DFT results

compound; symmetry; system; theory; shortest Pt–N bond length, q = -1 [Å]; off-center displacement of Pt (charge state -1) [Å]; shortest Pt–N bond length, q = -2 [Å]; off-center displacement of Pt (charge state -2) [Å]; shortest Pt–N bond length, q = -3 [Å]; off-center displacement of Pt (charge state -3) [Å]
monoclinic ordered Sc₀.₁₂₅Al₀.₈₇₅N; Cm; platinum substituting for scandium, ordered alloy; r2SCAN; 2.06; 0.43; 2.06; 0.56; 2.08; 0.65